Calculations on Cu2TiSnO6 (Pmm2, #25) with HSEsol (remark: not the ground state) yield a magnetic moment per atom of 0.20 μB/atom.
With TASK, we obtain for Fe2As2O7 (C2/m, #12) a magnetic moment per atom of 0.73 μB/atom.
Calculations on BaCrNiAs2 (I-4m2, #119) (at p = 12 GPa) with optPBE-vdW yield a magnetic moment per atom of 0.38 μB/atom.
With optB86b-vdW, we obtain for Co4Al3Ge (P4/mmm, #123) ((001) biaxial strain, ε∥ = -3%, ε⊥ = 0) a magnetic moment per atom of 0.13 μB/atom.
Calculations on RbFeSe2 (I-4m2, #119) with HISS (remark: not the ground state; doubtful: the cell isn't fully relaxed) yield a magnetic moment per atom of 1.25 μB/atom.
With PBEsol+SOC, we obtain for MnZnCl2 (C2/m, #12) a magnetic moment per atom of 0.00 μB/atom.
With mBJ, we obtain for MnGe2I6 (C2/m, #12) a magnetic moment per atom of 0.56 μB/atom.
Calculations on YTiPdCu (F-43m) with DFT-HSE06 yield a magnetic moment per atom of 0.50 μB/atom.